First-principles data

Stillinger-Weber (force field) gives monoclinic ZnCd<sub>5</sub>S<sub>5</sub>Se (Cm) a shear modulus (Hill average) of 39.07 GPa, a Young's modulus (Hill average) of 97.14 GPa, a Poisson's ratio (Hill average) of 0.243, a longitudinal speed of sound in a polycrystal of 4.843 km/s, a transverse speed of sound in a polycrystal of 2.821 km/s and an elastic Debye temperature of 321.1 K.

PBEsol predicts that Cs4KCuO2S (P4/mmm) has a formation energy of -1.05 eV per atom.